Calculated properties

With HSE06 (VASP, on relaxed structures, arrangements: 3, mesh: 4, test path: True), we obtain for B hopping along Si⁰-Si³⁺-O at a rough Si(001)/SiO2 interface (entry 61: Si-Si 2.32 Å, Si-O-Si 171°) a reaction energy of the hop of -0.119 eV and a migration barrier height ΔEm of 0.936 eV.
With HSE06 (CP2K, on a learned potential's structure), we obtain for As hopping along Si⁰-Ge(for Si³⁺)-O at a Si(110)/SiO2 interface, model A (entry 1: Si-Si 2.33 Å, Si-O-Si 125°) with charge -1 a reaction energy of the hop of -0.503 eV and a migration barrier height ΔEm of 0.304 eV.
Calculations on P diffusion via the O–Si⁴⁺–(CH2)_O path at the Si(111)/SiO2 interface (model A, site 37, ∠Si–O–Si = 159°, 132°) with PET-MAD (a learned potential) yield a reaction energy of the hop of 0.102 eV and a migration barrier height ΔEm of 2.43 eV.
Calculations on As migration along the Si⁰–Si²⁺–O path at the Si(110)/SiO2 interface under -5.0% strain (model A, entry 40, Si–Si distance 2.33 Å, Si–O–Si angle 145°) with PET-MAD (a learned potential) yield a reaction energy of the hop of -0.925 eV and a migration barrier height ΔEm of 0.477 eV.
Calculations on Li hopping along O-Si⁴⁺-O at a Si(110)/SiO2 interface, model H (around 5: Si-O-Si 114° and 134°) with PET-MAD (a learned potential) yield a reaction energy of the hop of -0.0504 eV and a migration barrier height ΔEm of 0.152 eV.
Calculations on Ga hopping along Ge(for Si³⁺)-O-Si⁴⁺ at a Si(110)/SiO2 interface, model A (across 1: Si-O-Si 125°) at +1.0% strain with r2SCAN (VASP, relaxed, arrangements: 3, spin orbit: False, test path: True) yield a reaction energy of the hop of 1.23 eV and a migration barrier height ΔEm of 1.26 eV.
With PET-MAD (a learned potential), we obtain for carbon diffusing via Si⁰–Si²⁺–NH (NH substituted for oxygen) at the SiO2/Si(001) interface strained by +2.0% (model A, entry 47: Si–Si bond length 2.36 Å, Si–O–Si bond angle 147°) a reaction energy of the hop of 1.67 eV and a migration barrier height ΔEm of 2.54 eV.
With PET-MAD (a learned potential), we obtain for Ca transfer between bridging O atoms on the same Si⁴⁺ (Si–O–Si angles 119° and 138°) around site 1 in a-SiO2 model A a reaction energy of the hop of -0.00317 eV and a migration barrier height ΔEm of 0.649 eV.
With PET-MAD (a learned potential), we obtain for Ge hopping along O-Sn(for Si⁴⁺)-O at a Si(110)/SiO2 interface, model A (around 12: Si-O-Si 131° and 129°) at +4.0% strain a reaction energy of the hop of 0.370 eV and a migration barrier height ΔEm of 1.20 eV.
With PET-MAD (a learned potential), we obtain for C migrating along the Si⁰–Si³⁺–O path at the Si(001)/SiO2 interface (model A, entry 2, Si–Si distance 2.33 Å, Si–O–Si angle 124°) under +0.6% strain a reaction energy of the hop of 4.59 eV and a migration barrier height ΔEm of 4.99 eV.
Calculations on S hopping along Si¹⁺-O-Si³⁺ at a Si(110)/SiO2 interface, model C (across 27: Si-O-Si 143°) at -7.0% strain with PET-MAD (a learned potential) yield a reaction energy of the hop of 0.00208 eV and a migration barrier height ΔEm of 0.462 eV.
Calculations on N hopping along Si³⁺-Si³⁺-O at a Si(001)/SiO2 interface, model B (entry 2: Si-Si 2.26 Å, Si-O-Si 125°) with PET-MAD (a learned potential) yield a reaction energy of the hop of 4.82 eV and a migration barrier height ΔEm of 5.19 eV.
Calculations on O hopping along Si⁰-Si²⁺-O at a Si(001)/SiO2 interface, model B (entry 31: Si-Si 2.34 Å, Si-O-Si 143°) at +2.0% strain with charge -1 with HSE06 yield a reaction energy of the hop of 5.07 eV and a migration barrier height ΔEm of 5.45 eV.
Calculations on H hopping along Si¹⁺-O-Si⁴⁺ at a Si(110)/SiO2 interface, model D (across 16: Si-O-Si 140°) with PET-MAD (a learned potential) yield a reaction energy of the hop of 0.280 eV and a migration barrier height ΔEm of 1.25 eV.
Calculations on B hopping along Ge(for Si⁰)-Si³⁺-O at a Si(110)/SiO2 interface, model E (entry 1: Si-Si 2.34 Å, Si-O-Si 115°) at -3.0% strain with charge +1 with PET-MAD (a learned potential) yield a reaction energy of the hop of -0.246 eV and a migration barrier height ΔEm of 1.21 eV.
Calculations on P hopping along Si⁰-C(for Si²⁺)-O at a Si(001)/SiO2 interface, model B (entry 20: Si-Si 2.36 Å, Si-O-Si 142°) with PET-MAD (a learned potential) yield a reaction energy of the hop of -1.15 eV and a migration barrier height ΔEm of 0.838 eV.
With PET-MAD (a learned potential), we obtain for Al migrating along the Si⁰–Si³⁺–O path at the Si(110)/SiO2 interface (model A, entry 34, Si–Si distance 2.42 Å, Si–O–Si angle 143°) under -1.2% strain a reaction energy of the hop of 0.776 eV and a migration barrier height ΔEm of 1.66 eV.
With PET-MAD (a learned potential), we obtain for S hopping along Ga(for Si⁴⁺)-O-Si⁴⁺ in amorphous SiO2, model B (across 2: Si-O-Si 117°) a reaction energy of the hop of 0.464 eV and a migration barrier height ΔEm of 0.775 eV.
Calculations on phosphorus diffusing along Si³⁺–O–Si⁴⁺ bridge 19 (bond angle 143°) in SiO2/Si(110) interface model A strained by +4.4% with PET-MAD (a learned potential) yield a reaction energy of the hop of 0.0973 eV and a migration barrier height ΔEm of 1.18 eV.
With HSE06 (CP2K, on relaxed structures), we obtain for Ga hopping along O-Y(for Si⁴⁺)-O at a Si(110)/SiO2 interface, model C (around 2: Si-O-Si 123° and 140°) at +4.0% strain a reaction energy of the hop of 0.290 eV and a migration barrier height ΔEm of 0.29 eV.
Calculations on the O hop in model F, entry 52 (thick Si(001)/SiO2 interface, path Si(0)-Si(+2)-SiH2 with SiH2 replacing O, r(Si-Si) = 2.33 Å, θ(Si-O-Si) = 155°) at ε = +1.3% with HSE06 (VASP, on a learned potential's structure) yield a reaction energy of the hop of -0.237 eV and a migration barrier height ΔEm of 3.15 eV.
With HSE06, we obtain for the O→Si⁴⁺→AlH jump of Te around site 30 in model B of the Si(001)/SiO2 interface (AlH occupying the O site, Si-O-Si bond angles of 153° and 157°) a reaction energy of the hop of -2.12 eV and a migration barrier height ΔEm of 0.225 eV.
With r2SCAN (VASP, on a learned potential's structure), we obtain for the Si(001)/SiO2 interface (model A) with Si hopping via O-Si⁴⁺-O around site 4 (θ(Si-O-Si) = 126°, 162°) a reaction energy of the hop of -0.254 eV and a migration barrier height ΔEm of 1.65 eV.
With HSE06, we obtain for Pt migration along Si⁴⁺-O-Si⁴⁺ in amorphous SiO2 (model A, across site 18, Si-O-Si angle 132°) a reaction energy of the hop of 0.637 eV and a migration barrier height ΔEm of 0.922 eV.
With PET-MAD (a learned potential), we obtain for O hopping along Sn(for Si³⁺)-CH2(for O)-Si⁴⁺ in amorphous SiO2 with an oxygen vacancy (across 38: Si-O-Si 148°) at +5.0% strain a reaction energy of the hop of -0.312 eV and a migration barrier height ΔEm of 0.747 eV.
Calculations on Sb hopping along Si⁰-Si³⁺-O at a Si(001)/SiO2 interface, model A (entry 1: Si-Si 2.39 Å, Si-O-Si 118°) with HSE06 (CP2K, on a learned potential's structure) yield a reaction energy of the hop of 0.709 eV and a migration barrier height ΔEm of 1.39 eV.
With HSE06, we obtain for the boron atom moving along the Ge–N–Si²⁺ linkage, with germanium in place of one Si²⁺ and nitrogen in place of oxygen, at the +7.0% strained interface between Si(001) and SiO2 (across site 14 of model A, Si–O–Si bond angle of 142°) a reaction energy of the hop of 0.547 eV and a migration barrier height ΔEm of 2.22 eV.
Calculations on O hopping along O-Ge(for Si⁴⁺)-CH2(for O) in amorphous SiO2 with an oxygen vacancy (around 6: Si-O-Si 118° and 123°) at -1.0% strain with PET-MAD (a learned potential) yield a reaction energy of the hop of -3.94 eV and a migration barrier height ΔEm of 1.01 eV.
Calculations on the O hop at a thick Si(001)–SiO2 interface (model F, path Si²⁺-CH2-Si⁴⁺, CH2 on the O site, across 28, θ(Si-O-Si) = 167°) with HSE06 (VASP, on a learned potential's structure) yield a reaction energy of the hop of -0.0993 eV and a migration barrier height ΔEm of 2.86 eV.
Calculations on Tl migration along O-Si⁴⁺-O at the Si(001)/SiO2 interface under +5.9% strain (model A, around site 30, Si-O-Si angles 161° and 154°) with PET-MAD (a learned potential) yield a reaction energy of the hop of -4.09 eV and a migration barrier height ΔEm of 0.221 eV.
Calculations on boron migrating by the Si²⁺–Si²⁺–CH2 pathway (O replaced by CH2) in model A of the -4.0%-strained Si(110)–SiO2 interface (entry 42, 2.34 Å Si–Si bond, 145° Si–O–Si angle) with PET-MAD (a learned potential) yield a reaction energy of the hop of 0.594 eV and a migration barrier height ΔEm of 1.08 eV.
With PET-MAD (a learned potential), we obtain for Pd hopping along Si⁰-Si³⁺-S(for O) at a Si(111)/SiO2 interface, model A (entry 45: Si-Si 2.36 Å, Si-O-Si 141°) with charge -1 a reaction energy of the hop of -0.299 eV and a migration barrier height ΔEm of 0.0117 eV.